Simulation summary

Formula & System & Functional & Remark & Fermi level, counted upwards from the conduction band minimum, at which the ion takes two electrons and parts into a neutral O vacancy and a distant ion (charge +1) [eV] \\
\hline
F_O in low-density a-InGaZnO$_4$ (4.75 g/cm³) & at an O site originally bonded to Ga at 1.82 Å, In at 2.07 Å, In at 2.17 Å & DFT-HSE06 & a learned potential made the glass; not checked against measurements; one site in one model & 0.18 \\